Calculated properties

According to DFT-r2SCAN, Y₃Fe (#63) has a plasma frequency of 1.49 eV, a rms Fermi velocity of 1.84 ×10⁵ m/s, a resistivity times mean free path of 43.9 ×10⁻¹⁶ Ω m², a lowest plasma frequency of 1.13 eV, a highest plasma frequency of 1.71 eV and a resistivity times mean free path along best axis of 33.7 ×10⁻¹⁶ Ω m². At the DFT-r2SCAN level, Ti12AlSn3 (Pmmm) shows a plasma frequency of 2.28 eV, a rms Fermi velocity of 2.15 ×10⁵ m/s, a resistivity times mean free path of 22.1 ×10⁻¹⁶ Ω m², a lowest plasma frequency of 2.21 eV, a highest plasma frequency of 2.34 eV and a resistivity times mean free path along best axis of 21.1 ×10⁻¹⁶ Ω m². At the DFT-r2SCAN level, Y6Rh5Ga (Immm) shows a plasma frequency of 4.28 eV, a rms Fermi velocity of 5.45 ×10⁵ m/s, a resistivity times mean free path of 15.5 ×10⁻¹⁶ Ω m², a lowest plasma frequency of 3.83 eV, a highest plasma frequency of 4.59 eV and a resistivity times mean free path along best axis of 14.0 ×10⁻¹⁶ Ω m². At the DFT-r2SCAN level, Rh₂Pt₆Zn (#136) shows a plasma frequency of 5.07 eV, a rms Fermi velocity of 3.78 ×10⁵ m/s, a resistivity times mean free path of 7.87 ×10⁻¹⁶ Ω m², a lowest plasma frequency of 4.98 eV, a highest plasma frequency of 5.12 eV and a resistivity times mean free path along best axis of 7.62 ×10⁻¹⁶ Ω m². At the DFT-r2SCAN level, YAuAl₄Si₂ (#166) shows a plasma frequency of 4.16 eV, a rms Fermi velocity of 8.07 ×10⁵ m/s, a resistivity times mean free path of 23.6 ×10⁻¹⁶ Ω m², a lowest plasma frequency of 2.12 eV, a highest plasma frequency of 4.87 eV and a resistivity times mean free path along best axis of 17.2 ×10⁻¹⁶ Ω m². At the DFT-r2SCAN level, ScTaC₂ (#166) shows a plasma frequency of 3.76 eV, a rms Fermi velocity of 7.28 ×10⁵ m/s, a resistivity times mean free path of 25.8 ×10⁻¹⁶ Ω m², a lowest plasma frequency of 3.60 eV, a highest plasma frequency of 3.83 eV and a resistivity times mean free path along best axis of 25.0 ×10⁻¹⁶ Ω m². At the DFT-r2SCAN level, BaEu₂PtO₅ (#117) shows a plasma frequency of 0.63 eV, a rms Fermi velocity of 0.65 ×10⁵ m/s, a resistivity times mean free path of 87.9 ×10⁻¹⁶ Ω m², a lowest plasma frequency of 0.49 eV, a highest plasma frequency of 0.85 eV and a resistivity times mean free path along best axis of 53.6 ×10⁻¹⁶ Ω m². According to DFT-r2SCAN, Ba₃Rh₂ZrO₉ (#194) has a plasma frequency of 0.69 eV, a rms Fermi velocity of 1.06 ×10⁵ m/s, a resistivity times mean free path of 124 ×10⁻¹⁶ Ω m², a lowest plasma frequency of 0.52 eV, a highest plasma frequency of 0.93 eV and a resistivity times mean free path along best axis of 72.9 ×10⁻¹⁶ Ω m². According to DFT-r2SCAN, plutonium monosulphide (#166) has a plasma frequency of 0.78 eV, a rms Fermi velocity of 1.16 ×10⁵ m/s, a resistivity times mean free path of 114 ×10⁻¹⁶ Ω m², a lowest plasma frequency of 0.43 eV, a highest plasma frequency of 0.91 eV and a resistivity times mean free path along best axis of 89.9 ×10⁻¹⁶ Ω m². According to DFT-r2SCAN, Nb₂RhZn (#47) has a plasma frequency of 5.93 eV, a rms Fermi velocity of 6.02 ×10⁵ m/s, a resistivity times mean free path of 9.07 ×10⁻¹⁶ Ω m², a lowest plasma frequency of 5.73 eV, a highest plasma frequency of 6.10 eV and a resistivity times mean free path along best axis of 8.47 ×10⁻¹⁶ Ω m². At the r2SCAN+U level, Sr₂CoFeO₆ (#65) shows a plasma frequency of 2.85 eV, a rms Fermi velocity of 4.89 ×10⁵ m/s, a resistivity times mean free path of 33.8 ×10⁻¹⁶ Ω m², a lowest plasma frequency of 2.64 eV, a highest plasma frequency of 3.18 eV and a resistivity times mean free path along best axis of 27.5 ×10⁻¹⁶ Ω m². According to r2SCAN+rVV10, Ag4Cl5 (P-1) has a plasma frequency of 1.81 eV, a rms Fermi velocity of 2.14 ×10⁵ m/s, a resistivity times mean free path of 35.0 ×10⁻¹⁶ Ω m², a lowest plasma frequency of 0.78 eV, a highest plasma frequency of 2.40 eV and a resistivity times mean free path along best axis of 23.1 ×10⁻¹⁶ Ω m².